Simulation summary

Q: What does PBEsol give for the neutral Nb vacancy in Co₂IrNb (space group P4/mmm) (periodic cell with 32 atoms)?
A: The mean density of states in a window of roughly ±0.4 eV centred on EF is 1.089 states/eV per atom.

Q: What does r2SCAN+rVV10 give for a neutral P-on-Ni antisite defect in Nb₄NiP (space group P4/mcc) (periodic cell with 24 atoms)?
A: The mean density of states in a window of roughly ±0.4 eV centred on EF is 0.732 states/eV per atom.

Q: What does WC give for Hf on the Sr site (next to 3 Au and 4 Cu) in AuCuSr₂ (space group P2₁/m) (1 out of 16)?
A: The mean density of states in a window of roughly ±0.4 eV centred on EF is 0.565 states/eV per atom.

Task: estimate the r2SCAN+rVV10 result for Ir on the Ni site (site 2 of 7) in Ge₄Ni₇Pd (space group Pm) (1 out of 14).
Answer: mean density of states in a window of roughly ±0.4 eV centred on EF 0.422 states/eV per atom